compound  space group  theory  colour CIELAB (L*)  colour CIELAB (a*)  colour CIELAB (b*)  colour CIELAB (C*)
BaSrMgZn  P4mm  r2SCAN  81  -5  1  5
LaY2Mg  P4/mmm  r2SCAN  81  -1  -4  4
ScIrAl  P-62m  r2SCAN  77  4  -2  4
BaCuIn2  Cmcm  r2SCAN  76  0.00  -1  1
MgZnGa  Amm2  r2SCAN  86  -1  -5  5
HfRh2P2  P-3m1  r2SCAN  72  2  -4  4
CoNi2PdN  P4/mmm  r2SCAN  76  1  9  10
HfPd12Al3  P4/mmm  r2SCAN  83  -3  1  3
ScIr2Ga  P4/mmm  r2SCAN  79  -5  8  10
LuCu4Al  Cmmm  r2SCAN  84  3  21  21
YCu4In  F-43m  r2SCAN  87  0.00  6  6
AgZn4Ga  C2/c  r2SCAN  92  0.00  -1  1
Sc2CrAgC  P4/mmm  r2SCAN  72  0.00  0.00  0.00
NbMo4Ir5  P4/mmm  r2SCAN  83  -1  0.00  1
AsTe2  P-3m1  r²SCAN+rVV10  95  0.00  1  1
YSc2S2  R-3m  r2SCAN  76  1  17  17
Ta5Cu  Cmmm  r2SCAN  80  2  5  6
SrZn2AlSn  I4mm  r2SCAN  79  -2  1  2
La6In5Ge  Cmmm  r2SCAN  82  -1  3  3
Cu2SbTe2  P63/mmc  r²SCAN+rVV10  85  -1  -2  2
Au6In2Si  R-3m  r2SCAN  89  0.00  6  6
Sc6Ag5Bi  Immm  r2SCAN  70  1  2  2
La2AuSe  Cmcm  r²SCAN+rVV10  69  5  18  19
Ti5Rh2In4  Pbam  r2SCAN  78  1  3  3